Simulation summary

Compound, Space group, Case, Theory, γ_surf [J/m^2]
YNi₂Si, "Pnma, No. 62", "(101) face, Y-terminated, with Y and Si beneath", r²SCAN, 1.52
CaMgB₁₄, "Imma, No. 74", "(110) face, terminated by a half-occupied layer of Mg, with 2 B beneath", r²SCAN, 2.92
Nb2BN, Cmcm, "(010) surface, ending in N over Nb", r²SCAN, 1.69
MgHgZn₂S₄, "I-42m, No. 121", "(001) face, terminated by a half-occupied layer of Zn, with 2 S beneath", r²SCAN, 0.69
ScMg2Ag, F-43m, "(100) surface, ending in half a plane of ScMg over MgAg", r²SCAN, 1.09
NiAs-type TiAs, -, "(10-11) face, terminated by a half-occupied layer of Ti, with As beneath", r²SCAN, 1.52
Ca2CoTeO6, P21/c, "(010) surface, ending in O over O", r2SCAN+U, 1.29
SmPdSn, "Pnma, No. 62", "(101) face, Sm-terminated, with SmPdSn beneath", r²SCAN, 1.00
KCuO₂, "Cmcm, No. 63", "(100) face, KCuO₂-terminated, with KCuO₂ beneath", r²SCAN, 0.29
B27 TiSi, -, "(100) face, Ti-terminated, with Si beneath", r²SCAN, 2.48
BiSbS₃, "Pnma, No. 62", "(201) face, S-terminated, with Bi beneath", r2SCAN+rVV10, 0.35
TbNi2B2, C2/c, "(11-1) surface, ending in Tb over Ni", r²SCAN, 1.81
MgTa₂N₄, "Cmcm, No. 63", "(130) face, N-terminated, with Mg beneath", r²SCAN, 1.51
EuCu, "Pnma, No. 62", "(001) face, Eu-terminated, with Cu beneath", r²SCAN, 0.81
Na₃As, "P6₃/mmc, No. 194", "(10-10) face, terminated by a half-occupied layer of Na, with Na₂As beneath", r²SCAN, 0.35
Hf₂NiAl₈, "P4/mmm, No. 123", "(113) face, terminated by 2 Al, with HfAl beneath", r²SCAN, 1.22
NiNb₂O₆, "P4₂/mnm, No. 136", "(110) face, terminated by 2 O, with O beneath", r2SCAN+U, 0.93
YI₃, "R-3, No. 148", "(10-11) face, I-terminated, with I and Y beneath", r2SCAN+rVV10, 0.32
KH, Fm-3m, "(210) surface, ending in half a plane of KH over KH", r²SCAN, 0.27
AlGeO3, P-31m, "(11-20) surface, ending in 2 O over O", r²SCAN, 1.62
Pt₃In₂, "P6₃/mmc, No. 194", "(10-10) face, terminated by a half-occupied layer of In, with 4 Pt beneath", r²SCAN, 1.38
Ni2V2O7, P21/c, "(001) surface, ending in O (out of NiVO) over half a plane of O, NiV (out of NiVO) and O", r2SCAN+U, 0.86
spinel Ni₃S₄, -, "(110) face, terminated by a half-occupied layer of S, with a half-occupied layer of Ni, a half-occupied layer of S and Ni₂S₂ beneath", r²SCAN, 0.91
LaAuZn3, Cmcm, "(101) surface, ending in Zn over LaAuZn", r²SCAN, 1.15
shandite Co₃InSnS₂, -, "(01-15) face, terminated by a half-occupied layer of CoSn, with S beneath", r²SCAN, 1.05
BaPtTaO₆, "P312, No. 149", "(11-22) face, O-terminated, with 2 O beneath", r²SCAN, 0.74
palmierite-type Ba₃(PO₄)₂, -, "(01-15) face, terminated by 3 O, with O beneath", r²SCAN, 0.69
ScZr3N, Pm-3m, "(110) surface, ending in half a plane of Zr over ScZrN", r²SCAN, 1.94
C15 HfFe₂, -, "(110) face, terminated by a half-occupied layer of Fe, with HfFe beneath", r²SCAN, 2.72
CoCu3Al4, P4/mmm, "(001) surface, ending in half a plane of Cu over Al, Cu, Al and Co", r²SCAN, 1.44
BaCdSbF, "P4/nmm, No. 129", "(101) face, Sb-terminated, with CdF beneath", r2SCAN+rVV10, 0.68
CaIr₂Ge₂, "I4/mmm, No. 139", "(101) face, terminated by a half-occupied layer of Ca, with Ir beneath", r²SCAN, 1.61